First-principles data

[MACE-MPA-0 (machine-learned potential)] Zr2TiTe6 (C2/m) (remark: doubtful: it includes the strain energy of another functional's geometry): ΔHf = -0.83 eV/atom
[r2SCAN] PbSi7C3Ge5 (R3m): volume = 18.1 A^3/atom
[r2SCAN] Sc3CuO (Cmcm), +2% uniaxial strain along [100]: volume = 16.3 A^3/atom
[r²SCAN+D3(BJ)] VSn4Te10 (P-3m1), -2% uniaxial strain along [11-20] (remark: doubtful: it relaxed to a cell whose proportions differ from the given one's by over 8%): D(E) averaged from about 0.4 eV below to about 0.4 eV above EF = 0.461 states/eV per atom, degree of spin polarisation around EF = 20.06 %, maximum local spin moment = 1.977 μ_B, energy relative to the unstrained structure = -0.928 meV/atom, tension-positive uniaxial stress = -0.710 GPa
[PBEsol] Ru4Pt3 (Imm2): mass per unit volume = 16.74 g/cm^3, average nearest-neighbour interatomic distance = 2.641 angstrom, cell parameter a = 2.697 angstrom, lattice constant b = 3.827 angstrom, unit-cell parameter c = 19.02 angstrom, average Ru-site bond length (12 nearest neighbors) = 2.693 angstrom
[r2SCAN] Y3CoInS7 (P6_3) (remark: doubtful: it includes the strain energy of another functional's geometry): ΔHf = -1.66 eV/atom
[r2SCAN] Zn8S5Se2Te (P3m1), +1.5% biaxial strain in the (0001) plane, other dimensions held: average nearest-neighbour interatomic distance = 2.386 angstrom, shortest S–X distance (X in the first shell) = 2.342 angstrom, d_max from S to its first coordination shell = 2.407 angstrom
[MACE-MPA-0 (machine-learned potential)] Fe3Co3Pt4 (P3m1): Hill shear modulus = 56.47 GPa, VRH-averaged elastic modulus E = 154.8 GPa, C11 = 328.3 GPa, C12 = 172.3 GPa, C13 = 122.5 GPa, C33 = 315.1 GPa